[PBEsol ΔSCF on r²SCAN+rVV10 geometries] amorphous Al₂O₃ with 7.2 OH groups/nm², surface Al atom (bonded to 4 O; 3.0 Å below the surface's top heavy atom; one of 4 alike) (remark: one small patch, and a learned potential made the glass; the surface is metastable, as it has a lower form; its calibration, in a metal, may not carry over): core-level Al 2p3/2 binding energy (from the vacuum level, calibrated to one measured line) = 79.10 eV